First-principles data

dangling-bond C adatom (over second-layer C, Si3 backbonds) near SiO$_{2}$/4H-SiC on the polar faces, 0.5 Å into the amorphous SiO2 from interface 1, the Si face, (0001), of 4H-SiC against SiO2, total charge +1, reaction: among the atoms of C-H + H on an anion, a step that breaks C-H and C-H and forms C-C, Si-C and H-H
functional: HISS
remark: one path at one site in one model; a more direct path may be much lower; more than one step, with one saddle converged; the same calculation in HSE06 missed its lab check
energy of the transition state relative to the neutral dangling bond alone, H2 in the gas and a hole at the valence edge of 4H-SiC: -1.76 eV